{"formula": "CSi2", "sg": "I41/amd", "case": "(110) slab, 6.9 Å film", "xc": "DFT-PBEsol", "average DOS within approximately ±0.2 eV of the Fermi level [states/eV per atom]": 0.192}
{"formula": "Ir3Sn4", "sg": "R-3m", "case": "(10-11) slab, 7.1 Å film", "xc": "rev-vdW-DF2", "remark": "doubtful", "average DOS within approximately ±0.2 eV of the Fermi level [states/eV per atom]": 0.459}
{"formula": "Ga2Mg4Sr", "sg": "Cmmm", "case": "(100) slab, 4.5 Å film", "xc": "DFT (r2SCAN)", "remark": "doubtful", "average DOS within approximately ±0.2 eV of the Fermi level [states/eV per atom]": 0.598}
{"formula": "C4HfSi2Ta", "sg": "P3m1", "case": "(11-20) slab, 4.9 Å film", "xc": "hybrid DFT (HSE06)", "average DOS within approximately ±0.2 eV of the Fermi level [states/eV per atom]": 0.115}
{"formula": "AgInIrMg", "sg": "F-43m", "case": "(110) slab, 4.6 Å film", "xc": "DFT (LDA)", "average DOS within approximately ±0.2 eV of the Fermi level [states/eV per atom]": 0.545}
{"formula": "Nb4InB2P", "sg": "P-6m2", "case": "(11-20) surface, 6.5 Å film", "xc": "SG4", "average DOS within approximately ±0.2 eV of the Fermi level [states/eV per atom]": 0.514}
{"formula": "GaMnNiPd", "sg": "I-4m2", "case": "(100) slab, 5.7 Å film", "xc": "HISS", "average DOS within approximately ±0.2 eV of the Fermi level [states/eV per atom]": 0.337, "spin polarization P close to the Fermi level [%]": -1.56, "highest spin magnetic moment among all atomic sites [μB]": 4.603}
{"formula": "Nb3Sn2V4", "sg": "P-3m1", "xc": "DFT (r2SCAN)", "average DOS within approximately ±0.2 eV of the Fermi level [states/eV per atom]": 1.050}
{"formula": "FeCo5Pd", "sg": "R3m", "xc": "DFT-PBEsol", "average DOS within approximately ±0.2 eV of the Fermi level [states/eV per atom]": 1.075, "spin polarization P close to the Fermi level [%]": -64.37, "highest spin magnetic moment among all atomic sites [μB]": 2.450}
{"formula": "Au3InSc4", "sg": "R-3m", "case": "(11-20) slab, 9.6 Å film", "xc": "DFT-PBEsol", "average DOS within approximately ±0.2 eV of the Fermi level [states/eV per atom]": 0.717}
{"formula": "ZrMo2SiC4", "sg": "P3m1", "case": "(11-20) surface, 3.4 Å film", "xc": "DFT-PBEsol", "average DOS within approximately ±0.2 eV of the Fermi level [states/eV per atom]": 0.622}
{"formula": "CrB-type VB", "sg": "Cmcm", "case": "(100) surface, 4.5 Å film", "xc": "DFT (r2SCAN)", "average DOS within approximately ±0.2 eV of the Fermi level [states/eV per atom]": 0.761}